Computed values

monoclinic Hf3S4Se2 [C2/m], freestanding sheet, layer count 2 / rev-vdW-DF2 (remark: doubtful) / electron effective mass: 0.42 m_e
L10 NiFe, (110)-oriented surface, thickness t = 3.5 Å / GGA-PBEsol / magnetic moment: 1.75 μB/atom